Computed values

At the DFT-r2SCAN level, Rh$_3$Si (I4/mcm) shows an a-axis lattice constant of 5.176 angstrom and a unit-cell parameter c of 7.959 angstrom.
According to DFT-HSE06, Sn on the Si site (Sn$_{Si}$) in MgScAu$_2$Si$_2$ (Amm2) (1 in every 8 substituted) has a substitution energy E$_{sub}$ of 0.55 eV.
At the BEEF-vdW level, Rh$_3$CoGa$_4$ (P4/mmm) shows a magnetization M of 0.06 μB/atom.
According to PET-OMat-S (machine-learned potential), Mg$_4$In$_3$ (P6$_3$/m) has a mean atomic volume of 23.7 Å³/atom.
At the DFT (LDA) level, Nb$_6$Mo$_5$Pt (001) (Immm) (20.3 Å thick film) (remark: doubtful: it includes the strain energy of another functional's geometry) shows a surface formation energy of 3.32 J m⁻².
According to MGGAC, Zr$_2$CoPd$_3$Ge$_3$ (Amm2) has a calculated band gap E$_g$ of 0.00 eV.
According to DFT-PBEsol, BaAl$_2$Si$_2$ (101) (I4/mmm) (4.0 Å thick film) has a surface formation energy of 1.01 J m⁻².
At the DFT-HSE06 level, AgAlTe$_2$ (P2$_1$/c) shows a heat of formation of -0.45 eV/atom.